Computed values

Calculations on monoclinic CaMgCd<sub>2</sub>Cl<sub>8</sub> [P2/m, No. 10] ([010], [100] shear strain component = +1.12%) with PBEsol+D3(BJ) yield an electron band mass of 0.45 m_e. With PBE+D3(BJ), we obtain for α-CdP<sub>2</sub> an electron band mass of 0.54 m_e. Calculations on orthorhombic PbGeS<sub>2</sub> [Pmc2<sub>1</sub>, No. 26] with optB88-vdW yield an electron band mass of 0.61 m_e. Calculations on hexagonal Ca<sub>2</sub>BiH [P-6m2, No. 187] (at 6 gigapascals) with LAK yield an electron band mass of 1.08 m_e. With PBE+D3(BJ), we obtain for cubic Na<sub>3</sub>BiSe<sub>3</sub> [P2<sub>1</sub>3, No. 198] (at 1 gigapascals) an electron band mass of 0.85 m_e. With DFT-PBE, we obtain for tetragonal Rb<sub>3</sub>NbO<sub>8</sub> [I-42m, No. 121] (lattice parameters set to K<sub>3</sub>NbO<sub>8</sub> values) an electron band mass of 2.21 m_e. Calculations on rhombohedral ordered Mg<sub>0.2</sub>Zn<sub>0.8</sub>O [R3m, No. 160] (at 10 gigapascals) with DFT-PBE yield an electron band mass of 0.18 m_e. With DFT-PBEsol, we obtain for LuGaAl2O6 [R3] an electron band mass of 0.36 m_e. Calculations on monoclinic ordered Sn<sub>0.5</sub>Si<sub>0.5</sub>O<sub>2</sub> [P2<sub>1</sub>, No. 4] (under uniaxial strain of +3.6% in the [100] direction) with DFT-r2SCAN yield an electron band mass of 0.54 m_e. Calculations on Al5P3As2 [R3m] (+4.5% biaxial strain in the (0001) plane, other dimensions held) with PBE+D3(BJ) yield an electron band mass of 0.36 m_e. Calculations on orthorhombic Pb<sub>2</sub>BiNbO<sub>6</sub> [Pmm2, No. 25] (at 2 gigapascals) with rev-vdW-DF2 yield an electron band mass of 0.51 m_e. Calculations on a nanosheet of BiSbSe<sub>3</sub> with PBE+D3(BJ) yield an electron band mass of 0.12 m_e.